Calculated properties

Calculations on LaMn2GeSi [I4mm] (no spin) with mBEEF (remark: doubtful: it includes the strain energy of another functional's geometry) yield an energy difference ΔE with respect to the ferromagnetically initialised state of 679.1 meV per Mn atom.

With RPA@r2SCAN, we obtain for cubic MnF3 (manganese(III) fluoride) [Pm-3m, No. 221] (spins alternating (111) planes) (remark: doubtful: it includes the strain energy of another functional's geometry) an energy difference ΔE with respect to the ferromagnetically initialised state of 156.3 meV per Mn atom.

Calculations on rhombohedral MnGeTe3 [R-3, No. 148] (no spin) with r2SCAN+rVV10 (remark: doubtful: it includes the strain energy of another functional's geometry) yield an energy difference ΔE with respect to the ferromagnetically initialised state of 1928 meV per Mn atom.

Calculations on La6Mn2InGaS14 [P3] (spins alternating (0001) planes) with rMS-RPBEl (remark: doubtful: it includes the strain energy of another functional's geometry) yield an energy difference ΔE with respect to the ferromagnetically initialised state of -91.11 meV per Mn atom.

Calculations on tetragonal LaMn2Si2C [P4/mmm, No. 123] (spins alternating (001) planes) with r²SCAN (remark: doubtful: it includes the strain energy of another functional's geometry) yield an energy difference ΔE with respect to the ferromagnetically initialised state of -14.20 meV per Mn atom.

Calculations on monoclinic Ca3Mn2N4 [C2/m, No. 12] (no spin) with SOGGA (remark: doubtful: it includes the strain energy of another functional's geometry) yield an energy difference ΔE with respect to the ferromagnetically initialised state of 1.15 meV per Mn atom.

Calculations on monoclinic MnO4 [P2/m, No. 10] (no spin) with r2SCAN+D3(BJ) (remark: doubtful: it includes the strain energy of another functional's geometry) yield an energy difference ΔE with respect to the ferromagnetically initialised state of 988.4 meV per Mn atom.

With optB88-vdW, we obtain for hexagonal Mn3GeSn2 [P6/mmm, No. 191] (spins alternating (0001) planes) (remark: doubtful: it includes the strain energy of another functional's geometry) an energy difference ΔE with respect to the ferromagnetically initialised state of 22.61 meV per Mn atom.

Calculations on trigonal Na2MnF6 [P-31m, No. 162] (no spin) with LDA (remark: doubtful: it includes the strain energy of another functional's geometry) yield an energy difference ΔE with respect to the ferromagnetically initialised state of 1945 meV per Mn atom.

With BEEF-vdW, we obtain for MnSnS4 [P2/m] (spins alternating (100) planes) (remark: doubtful: it includes the strain energy of another functional's geometry) an energy difference ΔE with respect to the ferromagnetically initialised state of 1.14 meV per Mn atom.

With LDA, we obtain for orthorhombic Mn3NP [Cmcm, No. 63] (no spin) (remark: doubtful: it includes the strain energy of another functional's geometry) an energy difference ΔE with respect to the ferromagnetically initialised state of -220.0 meV per Mn atom.

With PBEsol+SOC, we obtain for orthorhombic Mn5B6 [Cmmm, No. 65] (no spin) (remark: doubtful: it includes the strain energy of another functional's geometry) an energy difference ΔE with respect to the ferromagnetically initialised state of 79.87 meV per Mn atom.

With r²SCAN, we obtain for Mn2Pd4InSn [R-3m] (spins alternating (0001) planes) (remark: doubtful: it includes the strain energy of another functional's geometry) an energy difference ΔE with respect to the ferromagnetically initialised state of 11.98 meV per Mn atom.

With vdW-DF, we obtain for hexagonal La3MnAlS7 [P6_3, No. 173] (spins alternating (0001) planes) (remark: doubtful: it includes the strain energy of another functional's geometry) an energy difference ΔE with respect to the ferromagnetically initialised state of -121.2 meV per Mn atom.

With BEEF-vdW, we obtain for monoclinic MnPtSi2 [P2_1, No. 4] (no spin) (remark: doubtful: it includes the strain energy of another functional's geometry) an energy difference ΔE with respect to the ferromagnetically initialised state of 105.9 meV per Mn atom.

With r2SCAN+rVV10, we obtain for monoclinic Mg2MnCl6 [C2/m, No. 12] (no spin) an energy difference ΔE with respect to the ferromagnetically initialised state of 3251 meV per Mn atom.

With r²SCAN, we obtain for tetragonal MgMnSn [P4/nmm, No. 129] (spins alternating (100) planes) (remark: doubtful: it includes the strain energy of another functional's geometry) an energy difference ΔE with respect to the ferromagnetically initialised state of -159.9 meV per Mn atom.

Calculations on tetragonal BaMn2Ge2 [I4/mmm, No. 139] (spins alternating (110) planes) with rVV10 (remark: doubtful: it includes the strain energy of another functional's geometry) yield an energy difference ΔE with respect to the ferromagnetically initialised state of 198.2 meV per Mn atom.

Calculations on monoclinic MnGeSe4 [C2/m, No. 12] (spins alternating (010) planes) with LDA (remark: doubtful: it includes the strain energy of another functional's geometry) yield an energy difference ΔE with respect to the ferromagnetically initialised state of 14.99 meV per Mn atom.

With r²SCAN, we obtain for orthorhombic Sc2MnTeO8 [Cmmm, No. 65] (no spin) an energy difference ΔE with respect to the ferromagnetically initialised state of 1897 meV per Mn atom.

Calculations on Hf6MnAsP [P-6] (spins alternating (0001) planes) with optPBE-vdW (remark: doubtful: it includes the strain energy of another functional's geometry) yield an energy difference ΔE with respect to the ferromagnetically initialised state of 26.29 meV per Mn atom.

Calculations on Ba2MnZn2As2O2 [I4/mmm] (spins alternating (001) planes) with N12 (remark: doubtful: it includes the strain energy of another functional's geometry) yield an energy difference ΔE with respect to the ferromagnetically initialised state of -4.83 meV per Mn atom.

With HSE06, we obtain for hexagonal Y3MnAl3SiGe [P-6, No. 174] (no spin) (remark: doubtful: it includes the strain energy of another functional's geometry) an energy difference ΔE with respect to the ferromagnetically initialised state of 1827 meV per Mn atom.

Calculations on cubic NbMn2Ga [Fm-3m, No. 225] (spins alternating (111) planes) with AM05 (remark: doubtful: it includes the strain energy of another functional's geometry) yield an energy difference ΔE with respect to the ferromagnetically initialised state of 98.32 meV per Mn atom.